DFT results

At the BEEF-vdW level, tetragonal TiNbAl2 (P4/mmm, no. 123) (periodic 2/2 multilayer) shows a DOS near E_F (about ±0.4 eV) of 0.705 states/eV per atom, a Hill-averaged Young's modulus of 172.5 GPa, an elastic constant C11 of 261.8 GPa, an elastic constant C12 of 43.91 GPa, an elastic constant C13 of 90.19 GPa and an elastic constant C33 of 198.7 GPa.
At the r2SCAN level, tetragonal Mn2CoRhZn4 (P4/mmm, no. 123) (periodic 1/1 multilayer) shows a calculated energy band gap of 0.00 eV.
At the r2SCAN level, orthorhombic HfScRu (Pmma, no. 51) (periodic 2/2 multilayer) shows a volume of 18.9 Å^3/atom.
At the PBEsol level, tetragonal MoW (P4/mmm, no. 123) (periodic 3/3 multilayer) shows a DOS near E_F (about ±0.4 eV) of 0.586 states/eV per atom, a ν_VRH of 0.304, a longitudinal acoustic velocity (polycrystalline average) of 5.688 km/s, an isotropic aggregate V_S of 3.018 km/s and a Debye temperature (elastic) of 402.7 K.
At the HSE06 level, orthorhombic IrIn2Sn2 (Aea2, no. 41) (periodic 1/1 multilayer) shows a DOS near E_F (about ±0.4 eV) of 0.362 states/eV per atom.
At the PBEsol+D3(BJ) level, orthorhombic CuInSeS (Pmm2, no. 25) (periodic 1/1 multilayer) shows a bulk modulus of 76 GPa.
At the HISS level, a two-dimensional crystal of PbSnSe2 (parallel-stacked bilayer, Pb on top of Sn) (remark: doubtful) shows a workfunction of 5.70 eV.
At the HSE06 level, trigonal MoWAl10 (P312, no. 149) (periodic 1/1 multilayer) shows a bulk modulus of 134 GPa.
At the LDA level, tetragonal CuAgP2N4 (I-4, no. 82) (periodic 1/1 multilayer) shows a volume of 10.0 Å^3/atom.
According to MS-PBEl, Co6AlGa (P4/mmm) (1 + 1 superlattice) has a net magnetization of 1.06 μB per atom.
According to LDA, Pt2Mo-type VNi2 has a calculated energy band gap of 0.00 eV.
At the LDA level, tetragonal FeCo2Ir2ZnGa2 (P4/mmm, no. 123) (periodic 2/2 multilayer) (remark: doubtful) shows an E_MCA (positive: easy axis, negative: easy plane) of -0.200 meV atom⁻¹ and a MAE density (easy axis if positive) of -2.658 MJ/m³.